DFT results

Crystal & Symmetry & System & Theory & Remark & Result \\
\hline
Nb$_{2}$PbO$_{6}$ & No. 15 & - & r2SCAN meta-GGA & - & clamped-ion dielectric permittivity ε(∞) 5.72; min. optical phonon freq. (Γ point) 55 1/cm; highest optical phonon frequency for q → 0 including the nonanalytic term 886 1/cm \\
MgPd4Al3 & Im-3m & - & r2SCAN meta-GGA & - & heat of formation -0.87 eV atom⁻¹ \\
Na3BO3 & Imm2 & - & DFT (PBEsol) & - & D$_{calc}$ 2.43 g/cm³ \\
AlBe$_{2}$AgS$_{4}$ & No. 160 & - & a learned potential, harmonic, on a structure that the potential relaxed and DFT didn't & - & wavenumber of the lowest-lying q = 0 optical phonon computed with an ML potential (negative for an unstable mode) -30 1/cm; highest Γ-point phonon frequency without LO-TO splitting (machine-learning potential) 659 1/cm; phonon ω$_{min}$ over cell-doubling q (ML potential, < 0 if imaginary) -28 1/cm; largest imaginary phonon frequency from a machine-learning potential (given as negative, 0 if none) -30 1/cm; upper limit of the phonon spectrum predicted by an ML potential 688 1/cm \\
Heusler GaPd$_{2}$Li & No. 225 & - & PBEsol, Reuss's bound at 300 K & - & Reuss-averaged bulk modulus at 300 K (PBEsol) 127.9 GPa \\
RbLiSn2Te3 & R3m & - & HSE06 hybrid DFT & - & computed E$_{g}$^dir 1.50 eV \\
Zr$_{5}$Sb$_{4}$ & No. 193 & compare: mixture & DFT (PBEsol) & - & volume calculated with the PBEsol functional 21.52 A^3/atom; PBEsol formation energy -0.772 eV atom⁻¹ \\
Cr$_{2}$GaRbO$_{8}$ & No. 12 & - & HSE06 hybrid DFT & - & computed E$_{g}$^dir 3.92 eV \\
LuCsS$_{2}$ & No. 164 & - & r2SCAN, of the electrons alone, at long wavelengths & - & n 2.161; double refraction 0.101 \\
SrSO4 & P21/c & - & r2SCAN meta-GGA & - & clamped-ion dielectric permittivity ε(∞) 2.65 \\
Pd$_{3}$C$_{2}$O$_{2}$ & No. 162 & - & r2SCAN+rVV10 & - & heat of formation -0.35 eV atom⁻¹ \\
Tl$_{3}$Sb & No. 167 & - & r2SCAN meta-GGA & - & heat of formation -0.01 eV atom⁻¹ \\
ZnNiC$_{4}$N$_{4}$ & No. 132 & - & r2SCAN meta-GGA & - & static ε$_{r}$ 3.4 \\
YNiPb & Pnma & - & r2SCAN, from the optical spectrum & - & Drude plasma energy ħω_p 3.55 eV \\
CaBaP$_{2}$ & No. 166 & - & r2SCAN meta-GGA & - & D$_{calc}$ 3.39 g/cm³; energy above the convex hull of competing phases 422 meV/atom; E$_{coh}$ per atom 3.56 eV atom⁻¹; total density of states (TDOS) at E$_{F}$ 0.62 per eV per atom \\
W$_{2}$BaLi$_{2}$O$_{8}$ & No. 147 & - & r2SCAN meta-GGA & - & clamped-ion dielectric permittivity ε(∞) 2.65; min. optical phonon freq. (Γ point) 52 1/cm; highest optical phonon frequency for q → 0 including the nonanalytic term 1026 1/cm \\
cesium tantalum sulfide (Cs3TaS4) & I-43m & - & r2SCAN+rVV10 & - & magnetic moment 0.00 μ_B/atom \\
BaPd2P2 & P4/mmm & - & DFT (PBEsol) & - & Allen–Dynes logarithmic average frequency 14.3 meV; London penetration depth λ$_{L}$ in the clean limit 54 nm; superconducting coherence length in the clean limit 7742 nm; λ⟨ω²⟩ 157 meV² \\
InSr$_{2}$N & No. 63 & - & r2SCAN+rVV10, for the best-conducting or the mean polarisation & above a zero of ε1 at 0.34 eV that is too damped to count & lowest plasmon energy (best-conducting or mean polarization) 7.48 eV \\
Hf2Pd2GaBi & P-4m2 & - & r2SCAN meta-GGA & - & mean atomic volume 20.7 A^3/atom \\
Au$_{2}$CaSi$_{2}$ & No. 139 & - & DFT (PBEsol) & - & mean linear thermal expansion coefficient at 300 K (full QHA, PBEsol) 16.3 ppm/°C; fraction of the positive thermal expansion canceled by negative-Grüneisen modes at 300 K (PBEsol) 0.0 % \\
Zr$_{3}$ScN$_{4}$ & No. 221 & - & r2SCAN meta-GGA & - & heat of formation -2.02 eV atom⁻¹ \\
BaCdTeS & Cmc21 & - & vdW-DF-cx & - & D$_{calc}$ 5.60 g/cm³ \\
GaLi$_{3}$As$_{2}$ & No. 64 & temperature: 300, grain: 50 & Boltzmann equation in r2SCAN & - & orientation-averaged phonon thermal conductivity at 300 K from r²SCAN Boltzmann transport calculations 4.98 W/(m K); r2SCAN BTE phonon thermal conductivity κ$_{ph}$ in the direction of poorest heat conduction at 300 K 3.74 W/(m K); κ$_{ph}$ anisotropy ratio (max/min, 300 K, r2SCAN-BTE) 1.56; average phonon linewidth-to-frequency ratio at 300 K from the Boltzmann transport equation with r2SCAN 1.5 %; Wigner coherence term as a fraction of the total lattice thermal conductivity at 300 K (r2SCAN, Boltzmann transport) 6 %; r2SCAN lattice thermal conductivity at 300 K for a grain size of 50 nm 2.7 W/(m K) \\
Cd$_{3}$HgTe$_{2}$Se$_{2}$ & No. 12 & - & r2SCAN meta-GGA & - & heat of formation -0.44 eV atom⁻¹ \\
Ag$_{2}$K$_{3}$Cl$_{5}$ & No. 44 & - & r2SCAN meta-GGA & - & static ε$_{r}$ 6.9 \\
W$_{2}$Cs$_{2}$O$_{7}$ & No. 164 & - & r2SCAN meta-GGA & - & clamped-ion dielectric permittivity ε(∞) 2.31; min. optical phonon freq. (Γ point) 22 1/cm; highest optical phonon frequency for q → 0 including the nonanalytic term 1008 1/cm \\
Mo$_{3}$Cs$_{2}$Te$_{3}$ & No. 187 & - & DFT (PBEsol) & - & magnetic moment 0.00 μ_B/atom \\
AlBaGe & No. 194 & - & rev-vdW-DF2 & - & magnetic moment 0.00 μ_B/atom \\
CuSi4P3 & Pmm2 & - & r2SCAN meta-GGA & - & mean atomic volume 18.4 A^3/atom \\
Rb2TeI6 & Fm-3m & - & r2SCAN+rVV10, averaged at 300 K & - & ⟨m$_{h}$*⟩ 1.20 m_0 \\
Mo$_{2}$Hg$_{2}$O$_{7}$ & No. 2 & - & an independent-particle absorption spectrum (r2SCAN, shifted to HSE06's gap) & - & Δn at 589 nm 0.300; n at 589 nm 2.43; computed absorption onset offset E$_{onset}$ − E$_{g}$ 0.04 eV \\